{"formula": "TaN", "sg": "P6̄m2, No. 187", "case": "WC-type crystal, 1D strain normal to (101̄0), transverse cell dimensions held constant", "xc": "DFT (r2SCAN)", "strain energy at 1.2% tensile strain [meV/atom]": 3.2, "strain energy at 3% tensile strain [meV/atom]": 19.2, "strain energy at 6% tensile strain [meV/atom]": 73.2, "strain energy at 9% tensile strain [meV/atom]": 155.6, "strain energy at 12% tensile strain [meV/atom]": 260.1, "strain energy at 15% tensile strain [meV/atom]": 380.1}
{"formula": "a-InGaZnO₄ (6.9 OH/nm²)", "case": "surface O atom (bonded to Zn and Ga, and to Si of the adsorbate; 0.5 Å below the adsorbate-free surface's top heavy atom) beside intact adsorbed Si(OEt)4, at a coverage of 0.86/nm²", "xc": "HSE06 ΔSCF on r²SCAN+rVV10 geometries", "remark": "its lab check passed, but had no case like this; one small patch, and a learned potential made the glass; the surface is metastable, as it has a lower form; partly dissociated, with a bond stretched by over 18%; a bond of the surface opens", "O 1s core-electron binding energy (CEBE) from the adsorbate-free substrate's vacuum level on a scale anchored to one measured line [eV]": 535.66, "EB(O 1s) − EB(substrate O 1s) [eV]": 1.12}